First-principles data

At the PBEsol level, HfO2: monoclinic HfO2 with 1 Ag, 2 N and 1 H added, and 3 O removed, structure 1c5213 shows an energy relative to the initial configuration of -0.37 eV. According to GGA-PBE, the (100) surface of BaAu2Ge2 (I4/mmm) has an E_vac − E_F of 3.83 eV. At the PBEsol level, Si: silicon with 1 B and 2 O added, and 2 Si removed, in charge state −1, structure 5d87f8 shows an energy relative to the initial configuration of -1.21 eV. At the PBE barriers and bonds in kinetic Monte Carlo level, Au on the Pd(100) seed (−2% strain, 0.01 ML/s deposition at 285 K) shows a log₁₀ of the island density N in cm⁻² of 12.58 and an exposed seed area fraction after 1 ML of deposition of 3.76 %.